crystal, system, functional, remark, result
bare Al(111), "ordered monolayer of the alkyne C12H5F17 (R-C≡CH → RCC* + ½ H2, R = 1H,1H,2H,2H-perfluorodecyl), 3.63 molecules per nm², 1 per cell", rev-vdW-DF2, this kind of calculation missed its lab check; such tilts were far too large, tilt of the tails from the surface normal 6 degrees
α-Al2O3, "Si-O pair (Si_{Al}–O_{i}), charge 0, spin 1/2, about C1 symmetry, nucleus: Si with 6 O at 1.70 to 1.95 Å, part of the defect, 3.72 Å from the atom with the most spin", r2SCAN on HSE06 geometries, this charge is never the stable one; the isotropic part lacks core polarization, isotropic ²⁹Si hyperfine coupling a -17.1 MHz; axial ²⁹Si hyperfine coupling b (A∥ = a + 2b) -1.33 MHz